DFT results

Within WC, cubic ScN is found to have a DOS near E_F (about ±0.2 eV) of 0.026 states/eV per atom.
CoCuAl₆ (P6̄m2) (at 2.5 GPa) was studied in GGA-PBE (remark: doubtful), where its DOS near E_F (about ±0.2 eV) equals 0.374 states/eV per atom.
Ru₂Ir (Immm) was studied in GGA-PBE, where its DOS near E_F (about ±0.2 eV) equals 1.006 states/eV per atom, its mean Fermi velocity ⟨v_F⟩ equals 5.633 10⁵ m/s, its isotropically averaged Drude plasma energy equals 9.146 eV and its product of resistivity and electron mean free path, averaged over directions equals 4.266 10⁻¹⁶ Ω m².
LaPdRuSn₂ (I4̄m2) was studied in r2SCAN+rVV10, where its DOS near E_F (about ±0.2 eV) equals 0.639 states/eV per atom.
Ag₂TaNbS₆ (P4/m) (at 6 GPa) was studied in GGA-PBE, where its DOS near E_F (about ±0.2 eV) equals 0.216 states/eV per atom.
Ti₃MoN₂ (Imm2) (-3% biaxial strain in the (100) plane, other dimensions held) was studied in GGA-PBEsol (remark: doubtful: the average over energy may be far from the value at the Fermi level itself, and can even change the other way), where its DOS near E_F (about ±0.2 eV) equals 0.640 states/eV per atom.
BaNaP₆ (Cm) (+2.25% shear strain between [001] and [010]) was studied in r2SCAN meta-GGA, where its DOS near E_F (about ±0.2 eV) equals 0.181 states/eV per atom, its elastic strain energy equals 0.430 meV/atom and its shearing stress (τ) equals 0.253 GPa.
Ta3GeSi5 (Cm) (on the lattice of W3GeSi5) was studied in GGA-PBE, where its DOS near E_F (about ±0.2 eV) equals 0.270 states/eV per atom.
Within GGA-PBE, CuGa (Pm3̄m) is found to have a DOS near E_F (about ±0.2 eV) of 0.338 states/eV per atom and a mean Fermi velocity ⟨v_F⟩ of 10.73 10⁵ m/s.
ZrNb3 (Cmmm) (+2.4% biaxial strain in the (001) plane) was studied in GGA-PBE, where its DOS near E_F (about ±0.2 eV) equals 1.555 states/eV per atom, its mean Fermi velocity ⟨v_F⟩ equals 3.547 10⁵ m/s, its elastic strain energy equals 6.572 meV/atom and its average in-plane stress (tensile positive) equals 2.784 GPa.
Ta3MoO6 (R3) (-0.5% uniaxial strain along [0001]) was studied in GGA-PBEsol, where its DOS near E_F (about ±0.2 eV) equals 0.537 states/eV per atom, its elastic strain energy equals 0.337 meV/atom and its uniaxial stress σ (positive in tension) equals -1.660 GPa.
Within GGA-PBEsol, a 2D sheet of HfTiS₂Se₂ (+2% biaxial strain in its plane) (remark: doubtful) is found to have a DOS near E_F (about ±0.2 eV) of 0.085 states/eV per atom.